First-principles data

## 3C-SiC, lead-for-carbon substitution, neutral, 1e20 defects/cm³
r²SCAN + T-matrix and Boltzmann transport results
remark: this method missed its lab check
average phonon-defect scattering rate at 2 THz due to force-constant changes only: 0.10 ns⁻¹
average phonon-defect scattering rate at 3 THz due to force-constant changes only: 0.58 ns⁻¹
average phonon-defect scattering rate at 4 THz due to force-constant changes only: 2.3 ns⁻¹
average phonon-defect scattering rate at 6 THz due to force-constant changes only: 25 ns⁻¹
average phonon-defect scattering rate at 8 THz due to force-constant changes only: 200 ns⁻¹
average phonon-defect scattering rate at 12 THz due to force-constant changes only: 110 ns⁻¹

## bixbyite In2O3 in Ia-3, V on In's site, C2-symmetric In site, charge +2, no free-carrier scattering, 1e20 defects/cm³
HSE06 (partly with r²SCAN force constants) + T-matrix and Boltzmann transport results
remark: the same calculation in r2SCAN missed its lab check on dopants that give free carriers; the defect's scattering is probably a little low
average phonon-defect scattering rate at 0.5 THz due to force-constant changes only: 0.066 ns⁻¹
average phonon-defect scattering rate at 1 THz due to force-constant changes only: 1.0 ns⁻¹
average phonon-defect scattering rate at 1.5 THz due to force-constant changes only: 5.5 ns⁻¹
average phonon-defect scattering rate at 2 THz due to force-constant changes only: 22 ns⁻¹
average phonon-defect scattering rate at 3 THz due to force-constant changes only: 130 ns⁻¹
average phonon-defect scattering rate at 4 THz due to force-constant changes only: 120 ns⁻¹

## alpha-Al2O3, germanium-for-aluminum substitution, charge +1, no free-carrier scattering, 1e20 defects/cm³
HSE06 (partly with r²SCAN force constants) + T-matrix and Boltzmann transport results
remark: the same calculation in r2SCAN missed its lab check on dopants that give free carriers; the defect's scattering is probably a little low
average phonon-defect scattering rate at 2 THz due to force-constant changes only: 0.014 ns⁻¹
average phonon-defect scattering rate at 3 THz due to force-constant changes only: 0.091 ns⁻¹
average phonon-defect scattering rate at 4 THz due to force-constant changes only: 0.38 ns⁻¹
average phonon-defect scattering rate at 6 THz due to force-constant changes only: 3.3 ns⁻¹
average phonon-defect scattering rate at 8 THz due to force-constant changes only: 14 ns⁻¹
average phonon-defect scattering rate at 12 THz due to force-constant changes only: 49 ns⁻¹

## β-Ga2O3 in C2/m, C on O's site, threefold (two tetrahedral Ga neighbors) O site, charge +4, C relaxed off the site, like an interstitial beside a vacancy, no free-carrier scattering, 1e20 defects/cm³
PBEsol (partly with r²SCAN force constants) + T-matrix and Boltzmann transport results
remark: the same calculation in r2SCAN missed its lab check on dopants that give free carriers; the defect's scattering is probably a little low; the longest shear waves are probably too slow; rough, as an atom is too loosely held to be harmonic
average phonon-defect scattering rate at 1 THz due to force-constant changes only: 35 ns⁻¹